At the MACE-MPA-0 (machine-learned potential) level, CoMnBe2(110) (Fm-3m) (thickness t = 7.4 Å) shows a γ_surf of 2.15 J/m2.
According to r2SCAN, half-Heusler CoTiSb(110) (thickness t = 6.2 Å) has an ionization potential (IP) of 4.33 eV.
When undoped ZnS (β, F-43m) is measured, the band gap is 3.54 eV (300 K). At the r2SCAN level, P_S in zinc blende ZnS (F-43m) (doped with 6.25% phosphorus) shows a calculated largest energy gap near the Fermi level of 2.536 eV and a calculated HOMO-LUMO gap of 0.000 eV.
At the PET-OMat-S (machine-learned potential) level, MoW(001) (Imma) (thickness t = 4.4 Å) shows a γ_surf of 2.84 J/m2.
According to PBEsol, a (111) film of Pt3Zn (about 9 Å thick) has an a-axis lattice constant of 5.472 angstrom, an average nearest-neighbor distance ⟨dNN⟩ of 2.702 angstrom and a thickness d from the bottommost to the topmost atom of 6.816 angstrom.
At the revPBE level, Sn_Sb in In2SbBi (P4mm) (doped with 25% tin) shows a DOS within ~0.4 eV of EF of 0.412 states/eV per atom.
According to PBE, the (100) surface of YAg2 (I4/mmm) (3.6 Å film) has a DOS within ~0.2 eV of EF of 0.905 states/eV per atom.
According to PBEsol, a 2D sheet of PbBrI (P3m1) (1-layer-thick film) (remark: doubtful) has an ionization potential (IP) of 6.36 eV.
According to LDA, neutral V_C (site 2 of 3) in WZr4C5 (R-3m) (vs. pure elements, 30 atoms/cell) (remark: doubtful: it includes the strain energy of another functional's geometry) has an energy of formation of 1.18 eV.
According to PBEsol+D3, Al2LiNaSe4 (C2221) (remark: doubtful: it includes the strain energy of another functional's geometry) has a formation energy per atom of -1.04 eV atom⁻¹.
According to MACE-MPA-0 (machine-learned potential), the (111) surface of RuGe2 (Fm-3m) (10.2 Å film) has a γ_surf of 0.58 J/m2.
At the PBE+D3(BJ) level, NbAs2 (I4/mmm) shows a DOS within ~0.4 eV of EF of 0.445 states/eV per atom.